Simulation summary

Compound	Space group	System	Method	Remark	Lower vibrational energy ħω of H perpendicular to the migration path (host atoms fixed) [meV]	ħω of H (stiffer of two modes perpendicular to the path, fixed host) [meV]
NbB2	P6/mmm	H migration by the interstitial mechanism, at the highest saddle for diffusion within the (001) plane, H next to 2 B	DFT-r2SCAN	the real crystal is probably full of vacancies, unlike this ideal one	192	231